the (0001) Mo4Ta surface in #166 (film thickness 9.1 Å) was studied in SCAN, where its DOS within ~0.2 eV of EF equals 0.730 states/eV per atom. Within PBEsol, a (111)-oriented film of Pd (approximately 9 Å thick, with Co on the outermost Pd sites) is found to have a DOS within ~0.2 eV of EF of 1.366 states/eV per atom, a spin polarization near EF of -78.29 % and a maximum local spin moment of 2.097 Bohr magnetons. Within PBE, the (010) TaPO surface in #14 (film thickness 11.4 Å) is found to have a DOS within ~0.2 eV of EF of 0.301 states/eV per atom. Within PBEsol, a (010)-oriented film of NiCoSi2 (thickness t ≈ 12 Å (ordered-cell indices), Pt substitution at the outermost Co sites) is found to have a DOS within ~0.2 eV of EF of 0.441 states/eV per atom. Within PBEsol, HfZrCN in P4/mmm is found to have a DOS within ~0.2 eV of EF of 0.238 states/eV per atom and an average vF of 8.455 10⁵ m/s. Within r2SCAN, a (001) film of PtNi2 (about 12 Å thick ({110} on the underlying cubic axes), with Pd for the outermost Ni) is found to have a DOS within ~0.2 eV of EF of 1.089 states/eV per atom, a spin polarization near EF of -61.70 % and a maximum local spin moment of 0.938 Bohr magnetons. A sheet of MnPSe3 in C2/m (1 layer) was studied in LDA, where its DOS within ~0.2 eV of EF equals 0.348 states/eV per atom, its spin polarization near EF equals 40.14 % and its maximum local spin moment equals 4.464 Bohr magnetons. Within LDA, the (010) beta-WP2 surface (film thickness 5.5 Å) is found to have a DOS within ~0.2 eV of EF of 0.811 states/eV per atom. Within PBE, FeMnP2 in #31 is found to have a DOS within ~0.2 eV of EF of 0.596 states/eV per atom, a spin polarization near EF of -55.76 % and a maximum local spin moment of 0.760 Bohr magnetons. The (100) surface of WMoSi4 in C2/m (11.7 Å film) was studied in AM05, where its DOS within ~0.2 eV of EF equals 0.401 states/eV per atom. the (001) Ni2MnGe2 surface in #63 (film thickness 5.0 Å) was studied in PBEsol, where its DOS within ~0.2 eV of EF equals 1.008 states/eV per atom, its spin polarization near EF equals -32.92 % and its maximum local spin moment equals 3.360 Bohr magnetons. the (010) VBiN2F2 surface in #65 (film thickness 15.1 Å) was studied in PBE, where its DOS within ~0.2 eV of EF equals 0.554 states/eV per atom, its spin polarization near EF equals 44.55 % and its maximum local spin moment equals 0.795 Bohr magnetons. The (001) surface of FeCrSi2 in P21 (9.0 Å film) was studied in PBEsol, where its DOS within ~0.2 eV of EF equals 0.895 states/eV per atom, its spin polarization near EF equals 3.60 % and its maximum local spin moment equals 1.716 Bohr magnetons. the (010) Ti2CN surface in #12 (film thickness 4.5 Å) was studied in r2SCAN, where its DOS within ~0.2 eV of EF equals 0.351 states/eV per atom. Within PW91, L12 Sn3La in #221 (remark: doubtful) is found to have a DOS within ~0.2 eV of EF of 0.533 states/eV per atom and an average vF of 6.808 10⁵ m/s. Within LDA, Ge4Si3C in #156 is found to have a DOS within ~0.2 eV of EF of 0.110 states/eV per atom. Within PBEsol, the (100) Ge3C surface in #115 (film thickness 12.7 Å) is found to have a DOS within ~0.2 eV of EF of 0.159 states/eV per atom. the (0001) hcp Rh surface (film thickness 6.6 Å) was studied in LDA, where its DOS within ~0.2 eV of EF equals 2.183 states/eV per atom. Within r2SCAN, CdGePAs in R3m is found to have a DOS within ~0.2 eV of EF of 0.314 states/eV per atom. Within PBEsol, the (001) surface of MnP-type NiSi in Pnma (5.5 Å film) is found to have a DOS within ~0.2 eV of EF of 0.579 states/eV per atom. Within PBE, GaInNAs in #160 is found to have a DOS within ~0.2 eV of EF of 0.299 states/eV per atom. Within PBE, the (010) surface of TaVP2 in Imm2 (6.6 Å film) is found to have a DOS within ~0.2 eV of EF of 0.625 states/eV per atom. Within LDA, the (100) NbTiO4 surface in #65 (film thickness 6.6 Å) is found to have a DOS within ~0.2 eV of EF of 0.465 states/eV per atom. A (001)-oriented film of RuTiSi (ca. 7 Å thick, in the ordered crystal's own setting) was studied in PBEsol, where its DOS within ~0.2 eV of EF equals 0.996 states/eV per atom. the (010) Nb2TaCN2 surface in #71 (film thickness 8.8 Å) was studied in r2SCAN+rVV10, where its DOS within ~0.2 eV of EF equals 0.436 states/eV per atom. the (001) layered perovskite VSr2O4 surface (film thickness 12.6 Å) was studied in r2SCAN, where its DOS within ~0.2 eV of EF equals 0.325 states/eV per atom, its spin polarization near EF equals 96.27 % and its maximum local spin moment equals 0.783 Bohr magnetons. Within PBEsol, alpha-Sn (remark: doubtful) is found to have a DOS within ~0.2 eV of EF of 0.069 states/eV per atom. Within r2SCAN, a two-dimensional structure of CdPtSb3 in #107 (1 ML) is found to have a DOS within ~0.2 eV of EF of 0.409 states/eV per atom. Within PBE, the (010) TiGeSi surface in #14 (film thickness 4.9 Å) is found to have a DOS within ~0.2 eV of EF of 0.640 states/eV per atom. FeCoNi in Imm2 was studied in PBE, where its DOS within ~0.2 eV of EF equals 1.133 states/eV per atom, its average vF equals 2.449 10⁵ m/s, its spin polarization near EF equals -72.41 % and its maximum local spin moment equals 2.582 Bohr magnetons. A (110) film of CoFe (about 8 Å thick, with Ga for the outermost Fe) was studied in PBE, where its DOS within ~0.2 eV of EF equals 0.573 states/eV per atom, its spin polarization near EF equals -13.20 % and its maximum local spin moment equals 2.673 Bohr magnetons. the (0001) Sn2Cr surface in #181 (film thickness 9.9 Å) was studied in PBEsol, where its DOS within ~0.2 eV of EF equals 0.802 states/eV per atom, its spin polarization near EF equals 1.25 % and its maximum local spin moment equals 3.367 Bohr magnetons.